DFT results

1. PbSnSeS2, nanosheet: SevenNet-0 (machine-learned potential) (remark: doubtful: it includes the strain energy of another functional's geometry) E_mix (reference: PbSnSe3 and PbSnS3 sheets of the same type) 3.855 meV/atom